First-principles data

- a-GaZnO (Ga:Zn = 1:2), Zn atom (with a share of the trapped electrons; neighbours O at 1.98, 2.04 and 2.14 Å; nearest metal Ga at 2.43 Å; 1.54 Å from the defect) at an O vacancy holding one H (charge -1; as H on metal; the missing O was bonded to 1 Ga and 2 Zn; nearest metals Zn at 1.5 Å, Ga at 1.6 Å, Zn at 1.9 Å, Ga at 3.2 Å and Zn at 3.2 Å): LAK on r2SCAN geometries (remark: such values missed their lab check; a learned potential made the glass; metals trap two of the electrons, and in HSE06 such forms are almost never as stable as charge +1) C_Q (e²qQ/h) of ⁶⁷Zn 25.6 MHz, quadrupole asymmetry parameter η 0.39